With mBEEF, we obtain for C2H5NO2 (P1) (at 4 GPa) (remark: doubtful: it includes the strain energy of another functional's geometry) an enthalpy relative to the P31 structure of 1.87 meV/atom.